Computed values

Within r2SCAN, TiAlEu₂O₆ in No. 14 is found to have a NN Al–O separation of 1.90 Å, a NN Ti–O separation of 1.95 Å and a NN Eu–O separation of 2.43 Å.

Within r2SCAN, GaIn₅Mg₄ in No. 123 is found to have a NN In–Ga separation of 3.11 Å and a NN Mg–In separation of 3.14 Å.